| formula | symmetry | functional | result |
|---|---|---|---|
| LaOsPtSi2 | I-4m2 | r²SCAN+rVV10 | total magnetic moment per atom 0.00 μB per atom |
| sodium hexafluoroarsenate(V) | Pn-3 | r²SCAN, of the electrons alone, at long wavelengths | birefringence magnitude 0.000; refractive index (RI) 1.348 |
| KScTe2 | R-3m | r²SCAN | V/N 32.6 A^3/atom |
| Au5Ga4Sb3 | R-3m | r²SCAN+rVV10 | mass density 10.65 g cm⁻³; E_coh 3.38 eV atom⁻¹; electronic density of states at the Fermi level N(E_F) 0.345 per eV per atom |